Simulation summary

| Compound | Space group | Functional | Shear modulus [GPa] | Elastic modulus (E) [GPa] | Poisson's ratio | Density [g/cm³] | Hydrostatic bulk modulus [GPa] | Elastic anisotropy index Aᵁ |
|---|---|---|---|---|---|---|---|---|
| ErPS₄ | I4₁/acd | r2SCAN | 26.3 | 66.5 | 0.26 | 4.02 | 46.4 | 0.32 |